DFT results

When a Ge–Ti defect pair (Ge_Al–Ti_Al) in w-AlN is calculated with r2SCAN meta-GGA, the relative energy of the most stable configuration found at 4.37 Å separation (q = +2, closest pair set to zero) is -0.20 eV.

When an In–Sn defect pair (In_Ga–Sn_Ga) in wurtzite GaN is calculated with r2SCAN meta-GGA, the relative energy of the most stable configuration found at 4.5 Å separation (q = +1, closest pair set to zero) is -0.04 eV.

We ran r2SCAN meta-GGA on a Mg–O defect pair (Mg_Si–O_C) in 4H-CSi and found that its relative energy of the most stable configuration found at 3.61 Å separation (q = 0, closest pair set to zero) is 1.93 eV.

When a Ga–Mg defect pair (Ga_Zr–Mg_Zr) in monoclinic O2Zr is calculated with r2SCAN meta-GGA, the relative energy of the most stable configuration found at 4.56 Å separation (q = -3, closest pair set to zero) is 0.04 eV.

We ran r2SCAN meta-GGA on a C–Ti defect pair (C_O–Ti_Hf) in m-HfO2 and found that its relative energy of the most stable configuration found at 3.84 Å separation (q = -2, closest pair set to zero) is 0.57 eV, its relative energy of the most stable configuration found at 4.02 Å separation (q = -2, closest pair set to zero) is 0.68 eV, its relative energy of the most stable configuration found at 4.24 Å separation (q = -2, closest pair set to zero) is 0.63 eV, its relative energy of the most stable configuration found at 4.36 Å separation (q = -2, closest pair set to zero) is 0.67 eV, its relative energy of the most stable configuration found at 4.45 Å separation (q = -2, closest pair set to zero) is 0.62 eV and its relative energy of the most stable configuration found at 4.49 Å separation (q = -2, closest pair set to zero) is 0.44 eV.

We ran r2SCAN meta-GGA on a Cu–Te defect pair (Cu_Ga–Te_As) in zinc-blende AsGa [F-43m, No. 216] and found that its relative energy of the most stable configuration found at 4.7 Å separation (q = -1, closest pair set to zero) is 0.35 eV.